DFT results

Compound & Space group & Case & Method & Remark & E$_{surf}$ [J/m²] \\
\hline
CsPdTe & C2/m & (010) surface, 4.6 Å film & DFT (PBEsol) & - & 0.6 \\
Sc$_4$Ga$_2$O(100) surface & I4/mmm & slab thickness = 10.4 Å & DFT (r2SCAN) & - & 1.5 \\
CaMg$_5$Ga$_2$(010) surface & Immm & slab thickness = 12.6 Å & hybrid DFT (HSE06) & doubtful: it includes the strain energy of another functional's geometry & 0.7 \\
Rh3In & I4/mmm & (100) surface, 7.9 Å film & MS0 & doubtful: it includes the strain energy of another functional's geometry & 2.1 \\
Pt2Cu5Ge & Pbam & (100) surface, 10.5 Å film & HSEsol & doubtful: it includes the strain energy of another functional's geometry & 1.8 \\
Ca$_3$VN$_3$(001) surface & Cmcm & slab thickness = 10.0 Å & HISS & doubtful: it includes the strain energy of another functional's geometry & 1.0 \\
TiCo6Al5 & Cmmm & (010) surface, 6.0 Å film & DFT (PBEsol) & - & 2.3 \\
La2PtPd2 & Immm & (001) surface, 12.1 Å film & DFT (r2SCAN) & - & 1.4 \\
Ru$_2$Rh$_2$NiAl$_5$(110) surface & P4mm & slab thickness = 4.2 Å & DFT (PBEsol) & - & 2.4 \\
Cd$_2$Zn$_2$S$_3$Te(11$\bar{2}$0) surface & R3m & slab thickness = 6.1 Å & DFT (PBEsol) & - & 0.3 \\
Ti$_3$Mo$_2$Zn(101) surface & P4/mmm & slab thickness = 12.0 Å & hybrid DFT (HSE06) & doubtful: it includes the strain energy of another functional's geometry & 2.3 \\
Mg2HfZr3N6 & C2/m & (010) surface, 4.8 Å film & DFT (r2SCAN) & - & 2.6 \\
ScPt$_2$Zn$_2$Ga$_2$(0001) surface & R$\bar{3}$m & slab thickness = 20.7 Å & hybrid DFT (HSE06) & doubtful: it includes the strain energy of another functional's geometry & 1.3 \\
Ag$_2$SnTe$_3$(010) surface & Fdd2 & slab thickness = 13.5 Å & hybrid DFT (HSE06) & doubtful: it includes the strain energy of another functional's geometry & 0.3 \\
CaPdGa2Ge & I4mm & (100) surface, 8.2 Å film & MACE-MPA-0 (machine-learned potential) & - & 0.8 \\
Cd$_3$HgSe$_4$(010) surface & Pmc2$_1$ & slab thickness = 14.9 Å & DFT (r2SCAN) & - & 0.3 \\